Computed values

When Sc8InGa2 [Immm] is calculated with DFT-r2SCAN, the ωp is 1.18 eV, the Fermi velocity vF (rms) is 1.46 ×10⁵ m/s, the ρλ is 58.1 ×10⁻¹⁶ Ω m², the plasma frequency along the direction where it is lowest is 0.89 eV, the largest principal value of ωp is 1.34 eV and the ρλ product along the best axis is 46.0 ×10⁻¹⁶ Ω m².
When LaCu2Zn [P63/mmc] is calculated with DFT-r2SCAN, the ωp is 4.88 eV, the Fermi velocity vF (rms) is 5.26 ×10⁵ m/s, the ρλ is 12.0 ×10⁻¹⁶ Ω m², the plasma frequency along the direction where it is lowest is 3.14 eV, the largest principal value of ωp is 5.55 eV and the ρλ product along the best axis is 9.51 ×10⁻¹⁶ Ω m².
When Cu2PtGa [P21/m] is calculated with DFT-r2SCAN, the ωp is 5.30 eV, the Fermi velocity vF (rms) is 7.43 ×10⁵ m/s, the ρλ is 14.1 ×10⁻¹⁶ Ω m², the plasma frequency along the direction where it is lowest is 4.33 eV, the largest principal value of ωp is 5.88 eV and the ρλ product along the best axis is 12.3 ×10⁻¹⁶ Ω m².
We ran DFT-r2SCAN on CaLa2PdPt2Sn3 [Amm2] and found that its ωp is 2.88 eV, its Fermi velocity vF (rms) is 4.59 ×10⁵ m/s, its ρλ is 30.2 ×10⁻¹⁶ Ω m², its plasma frequency along the direction where it is lowest is 2.53 eV, its largest principal value of ωp is 3.36 eV and its ρλ product along the best axis is 21.0 ×10⁻¹⁶ Ω m².
When LaIrCuSi2 [I-4m2] is calculated with DFT-r2SCAN, the ωp is 4.37 eV, the Fermi velocity vF (rms) is 5.33 ×10⁵ m/s, the ρλ is 14.9 ×10⁻¹⁶ Ω m², the plasma frequency along the direction where it is lowest is 3.77 eV, the largest principal value of ωp is 5.36 eV and the ρλ product along the best axis is 10.8 ×10⁻¹⁶ Ω m².
We ran r2SCAN+rVV10 on La4P2TeSe [P2/m] and found that its ωp is 3.51 eV, its Fermi velocity vF (rms) is 5.69 ×10⁵ m/s, its ρλ is 23.7 ×10⁻¹⁶ Ω m², its plasma frequency along the direction where it is lowest is 3.04 eV, its largest principal value of ωp is 3.76 eV and its ρλ product along the best axis is 20.9 ×10⁻¹⁶ Ω m².
When InSn4Bi [C2/m] is calculated with DFT-r2SCAN, the ωp is 8.44 eV, the Fermi velocity vF (rms) is 12.5 ×10⁵ m/s, the ρλ is 9.04 ×10⁻¹⁶ Ω m², the plasma frequency along the direction where it is lowest is 7.24 eV, the largest principal value of ωp is 8.99 eV and the ρλ product along the best axis is 7.91 ×10⁻¹⁶ Ω m².
We ran DFT-r2SCAN on Hf5ZnSb3 [P63/mcm] and found that its ωp is 2.75 eV, its Fermi velocity vF (rms) is 3.76 ×10⁵ m/s, its ρλ is 26.5 ×10⁻¹⁶ Ω m², its plasma frequency along the direction where it is lowest is 2.63 eV, its largest principal value of ωp is 2.96 eV and its ρλ product along the best axis is 24.4 ×10⁻¹⁶ Ω m².